Calculated properties

We ran HSE on interstitial potassium ($\mathrm{K_{i}}$) in germanium and found that its nearest-neighbour K–Ge distance, charge state +1 is 2.66 Å.